Calculated properties

crystal	space group	case	theory	remark	result
α-quartz SiO2	P3221	Ga on Si's site next to Ga on Si's site, charge -1, spin 1/2, about C1 symmetry, nucleus: Ga with 4 O at 1.77 to 1.92 Å, part of the defect, 1.92 Å from the atom with the most spin	HSE06	-	quadrupole coupling eQVzz/h of ⁶⁹Ga 40.5 MHz; field-gradient asymmetry η 0.24; net spin on the atom (in its Voronoi cell) -0.005 electrons; net s spin on the atom (in its PAW sphere) -0.004 electrons; net p spin on the atom (in its PAW sphere) -0.010 electrons; net d spin on the atom (in its PAW sphere) 0.003 electrons
rhombohedral BaTiO₃	-	vanadium on the Ti site, using elemental reference phases for the atomic chemical potentials	r²SCAN with HSE06 band edges	not checked against measurements	formation energy with Fermi level in mid gap 1.69 eV; most stable charge with Fermi level in mid gap 1 e